{"compound": "MgZn2S2Se", "space_group": "Cm", "system": "neutral S-on-Se antisite defect, 36-atom cell, from the pure elements", "method": "SG4", "defect formation energy [eV]": -0.24}
{"compound": "gallium aluminum arsenide GaAl6As7", "space_group": "R3", "system": "neutral Al vacancy (site 1 of 2), 56-atom cell", "method": "r2SCAN+rVV10", "calculated largest gap near EF [eV]": 1.146, "calculated gap between the highest occupied and lowest unoccupied levels [eV]": 0.253}
{"compound": "magnesium iron bismuth oxide MgFeBi2O6", "space_group": "R3", "method": "HSE06 hybrid DFT", "average DOS within approximately ±0.4 eV of the Fermi level [states/eV per atom]": 0.204, "degree of spin polarisation around EF [%]": 98.65, "maximum local spin moment [Bohr magnetons]": 3.668}
{"compound": "Li2MgGeS4", "space_group": "I-4", "system": "neutral S vacancy, 32-atom cell", "method": "PBE0-1/3", "calculated largest gap near EF [eV]": 4.390, "calculated gap between the highest occupied and lowest unoccupied levels [eV]": 4.390}
{"compound": "thallium indium titanium fluoride TlInTiF6", "space_group": "Cm", "method": "HSE06 hybrid DFT", "volume per atom [Å³/atom]": 18.2}
{"compound": "silver cadmium tin telluride Ag2CdSnTe4", "space_group": "I-42m", "system": "Se-on-Te substitution, 1 in 16", "method": "HSE06 hybrid DFT", "calculated largest gap near EF [eV]": 0.562, "calculated gap between the highest occupied and lowest unoccupied levels [eV]": 0.562}
{"compound": "scandium rhodium phosphide Sc3Rh7P4", "space_group": "C2/m", "method": "r2SCAN meta-GGA", "unit cell dimension a [Å]": 14.49, "unit cell dimension b [Å]": 3.843, "lattice parameter c [Å]": 8.852}
{"compound": "ferroelectric LN", "space_group": "R3c", "system": "Te-on-Nb substitution, 12.5% Te", "method": "SCAN", "calculated largest gap near EF [eV]": 2.133, "calculated gap between the highest occupied and lowest unoccupied levels [eV]": 0.000, "experimental value": "undoped LiNbO3 (R3c): band gap 4.19 eV (ultraviolet reflectivity)"}
{"compound": "ordered Hf0.5Zr0.5As0.5P0.5", "space_group": "P6_3mc", "system": "Na-on-Zr substitution, 1 in 8", "method": "HISS", "average DOS within approximately ±0.4 eV of the Fermi level [states/eV per atom]": 0.269}
{"compound": "potassium iridium sulfide KIrS2", "space_group": "R-3m", "system": "neutral Ir vacancy, 28-atom cell", "method": "HSE06 hybrid DFT", "calculated largest gap near EF [eV]": 1.347, "calculated gap between the highest occupied and lowest unoccupied levels [eV]": 0.280, "total spin moment ms of the cell [Bohr magnetons]": 3, "maximum local spin moment [Bohr magnetons]": 0.226}
{"compound": "L12 TiPt3", "space_group": "Pm-3m", "system": "Fe-on-Ti substitution, 1 in 8", "method": "HSE06 hybrid DFT", "degree of spin polarisation around EF [%]": -23.03, "total spin moment ms of the cell [Bohr magnetons]": 4.982, "maximum local spin moment [Bohr magnetons]": 3.907}
{"compound": "Ta-In compound Ta3In", "space_group": "P4/mmm", "method": "DFT (PBEsol)", "average DOS within approximately ±0.4 eV of the Fermi level [states/eV per atom]": 0.576, "VRH shear modulus G [GPa]": 81.67, "aggregate Young's modulus Y (VRH) [GPa]": 211.2, "C11 [GPa]": 259.5, "C12 [GPa]": 149.5, "C13 [GPa]": 125.7}
{"compound": "Sc7Te", "space_group": "Cmcm", "system": "Br substituting for Te, 1 in 4", "method": "HSE06 hybrid DFT", "remark": "doubtful: it includes the strain energy of another functional's geometry", "substitutional energy [eV]": 0.87}
{"compound": "GeCu2O4", "space_group": "C2/c", "system": "Au substituting for Cu, 1 in 8", "method": "DFT (PBEsol)", "remark": "doubtful: it relaxed to a cell whose proportions differ from the given one's by over 8%", "total spin moment ms of the cell [Bohr magnetons]": 0.658, "maximum local spin moment [Bohr magnetons]": 0.519}
{"compound": "Ca4IrO6", "space_group": "R-3c", "system": "Mo substituting for Ir, 1 in 4", "method": "DFT (PBEsol)", "total spin moment ms of the cell [Bohr magnetons]": 1, "maximum local spin moment [Bohr magnetons]": 0.266}
{"compound": "AuPd2InSn2", "system": "(10-10) film, about 12 Å thick (on the ordered crystal's own axes)", "method": "rev-vdW-DF2", "work function [eV]": 4.51}
{"compound": "titanium manganese oxide TiMnO4", "space_group": "Cccm", "method": "MS1", "maximum local spin moment [Bohr magnetons]": 2.696}
{"compound": "Y-Au-Al-Sn compound Y2Au3Al4Sn", "space_group": "C222", "system": "Zn-on-Al substitution (site 1 of 3), 1 in 12", "method": "r2SCAN meta-GGA", "substitutional energy [eV]": 0.66}
{"compound": "Th2N2Se(11-20) surface", "space_group": "P-3m1", "system": "8.0 Å film", "method": "HISS", "calculated minimum direct band gap [eV]": 2.793}
{"compound": "Sr2RuH6", "space_group": "Fm-3m", "system": "(110) surface, 10.6 Å film", "method": "HSE06 hybrid DFT", "valence band maximum below the vacuum level [eV]": 4.71}
{"compound": "1T-platinum(IV) sulfide", "method": "HSE06+D3", "calculated electronic band gap [eV]": 1.33, "experimental value": "band gap 0.95 eV (layer-type structure)"}
{"compound": "Mo4CoGaSe5S3", "space_group": "Cm", "method": "TASK", "magnetic moment per atom [Bohr magnetons per atom]": 0.14}
{"compound": "post-perovskite calcium iridate", "system": "Sb-on-Ir substitution, 1 in 6", "method": "SG4", "average DOS within approximately ±0.4 eV of the Fermi level [states/eV per atom]": 0.436}
{"compound": "Fe4TiSi3", "space_group": "P4/mmm", "system": "N substituting for Si (site 3 of 3), 1 in 12", "method": "r2SCAN meta-GGA", "substitutional energy [eV]": 3.30}